Task: estimate the HISS result for Eu2Cu2SiGe [P-6m2] (remark: doubtful: it relaxed to a cell whose proportions differ from the given one's by over 8%).
Answer: theoretical band-gap energy 0.00 eV

Task: estimate the vdW-DF3-opt2 result for Ta₂AgBr₁₂ [P1̄].
Answer: theoretical band-gap energy 0.00 eV